Computed values

## a-SiO2 slab with 4.1 surface OH per nm², reaction [C2F3O2]* + Hf(NMe2)4 → NMe2* + [C2F3O2]Hf(NMe2)3 (Hf(NMe2)4 = tetrakis(dimethylamido)hafnium) at a full inhibitor layer of CF3COOH (bound by CF3COOH + OH* → C2O2F3* + H2O; 3.4 per nm²), less one molecule per cell,, supercell area 1.45 nm², p_gas = 10 Pa
transition-state theory on r2SCAN+rVV10 results
remark: not checked against measurements; a higher saddle may lie on the way; an unconfirmed saddle; one patch of a glass that a learned potential made; the slab has a lower form; with estimated vibrations
Arrhenius activation energy at 250 °C, relative to the adsorbed state: 0.10 eV
log10(A / s⁻¹) for the reaction from the adsorbed state at 250 °C: 9.9
log k (base 10, k in s⁻¹) for the surface reaction from the adsorbed state at 250 °C: 8.9
log10 of the rate constant of the reverse reaction in s⁻¹ at 250 °C: 6.1
lg of the reactive collision probability at the surface at 250 °C: -4.5

## amorphous Si3N4 with 4.3 NH2 and 4.3 NH per 100 Å² of surface, reaction Mo(CO)6 → Mo(CO)5* + CO at a full inhibitor layer of benzenethiol (bound by PhSH + NH2* → C6H5S* + NH3; 3.4 per nm²), less one molecule per cell,, supercell area 1.16 nm², p_gas = 10 Pa
transition-state theory on rev-vdW-DF2//r2SCAN+rVV10 results
remark: not checked against measurements; an unconfirmed saddle; its edge-sharing tetrahedra may be unusually reactive; one patch of a glass that a learned potential made; the slab has a lower form; with estimated vibrations
Arrhenius activation energy at 250 °C, relative to the adsorbed state: 1.41 eV
log k (base 10, k in s⁻¹) for the surface reaction from the adsorbed state at 250 °C: -1.8
log10 of the rate constant of the reverse reaction in s⁻¹ at 250 °C: 4.2
lg of the reactive collision probability at the surface at 250 °C: -15.5